Simulation summary

DFT-LDA run on Al2InAs2Sb in Cm, monoclinic (remark: doubtful: the gap is so narrow that the bands may be inverted) finished: hole effective mass (harmonic mean over directions) = 0.120 m_e
DFT (PBEsol) run on WCaS4 in I4_1/a, tetragonal finished: hole effective mass (harmonic mean over directions) = 1.153 m_e, modulus of rigidity (Hill average) = 13.23 GPa, Hill Young's modulus EH = 35.91 GPa, elastic constant C11 = 70.19 GPa, elastic constant C12 = 33.83 GPa, elastic constant C13 = 32.21 GPa